Simulation summary

| Compound | Space group | Case | Functional | Remark | Result |
|---|---|---|---|---|---|
| cubic perovskite CaHfO₃ | Pm3̄m | - | SevenNet-0 (machine-learned potential) | - | volume per atom 14 Å3/atom |
| cubic Ir1 Si2 | Fm3̄m | under uniaxial strain of -1.2% in the [001] direction | optB88-vdW | - | lowest ω_opt(Γ) (< 0 if imaginary) 237.7 cm⁻¹ |
| Ge2VO4 | P42/mbc | - | PBE+U | - | net magnetic moment μ 0.0 μB per atom |
| trigonal S1 Se1 Zn2 | P3m1 | uniaxial strain ∥ [112̄0]: +3%, transverse dimensions constant | r2SCAN meta-GGA | - | m_h* (harmonic average over directions) 0.428 m₀; elastic strain energy 6.437 meV/atom; uniaxial stress (tension positive) 3.296 GPa |
| kesterite-type Cu₂ZnGeSe₄ | - | - | DFT (PBEsol) | - | enthalpy of formation -0.3 eV/atom |
| tetragonal Cs1 La1 Mo1 O5 | P4/nmm | under 3 GPa pressure | PET-MAD-S 1.6 (machine-learned potential) | - | volume per atom 18 Å3/atom |
| monoclinic Hf1 O8 Sn3 | P2/m | (001) in-plane biaxial strain of +2.4% | GLLB-SC | - | theoretical min. direct gap 3.588 eV |
| hexagonal La1 Pd5 | P6/mmm | cell parameters taken from LaCo₅ | r2SCAN meta-GGA | - | electronic DOS in a window of about ±0.2 eV centered on the Fermi energy 0.558 states/eV per atom |
| cubic Ba2 O6 W1 Zn1 | Fm3̄m | under uniaxial strain of +1.2% in the [110] direction | HSE06@PBE | - | theoretical min. direct gap 4.923 eV |
| trigonal S4 Sn1 Ti1 | P3m1 | - | PBE+rVV10L | doubtful | m_h* (harmonic average over directions) 0.741 m₀ |
| tetragonal Gd1 P2 Pd2 | I4/mmm | cell parameters taken from CaPd₂P₂ | DFT (PBE) | - | net magnetic moment μ 1.4 μB per atom |
| monoclinic Ge1 N8 Si2 Sn3 | Pm | (010) in-plane biaxial strain of +1.5%, no out-of-plane cell relaxation | optB88-vdW | - | theoretical band-gap energy 1.0 eV |
| PbZrO3 | P4mm | - | DFT (PBE) | - | theoretical band-gap energy 2.2 eV |
| tetragonal Al1 Cd1 Ga1 Se4 | I4̄ | - | DFT-LDA | - | lowest ω_opt(Γ) (< 0 if imaginary) 66.85 cm⁻¹ |
| WMo3S8 | P-6m2 | +1.5% uniaxial strain along [11-20] | PBE+D3(BJ) | - | lattice constant a 3.153 Å; c 24.11 Å; density ρ 5.772 g cm⁻³; ⟨d_NN⟩ 2.397 Å; shortest bond length from Mo to its first coordination sphere 2.395 Å; distance from molybdenum to the furthest atom in its first coordination sphere 2.408 Å |
| rhombohedral Ge2 Mg1 O6 Zn1 | R3 | - | MACE-MPA-0 (machine-learned potential) | - | lowest ω_opt(Γ) (< 0 if imaginary) 120.6 cm⁻¹ |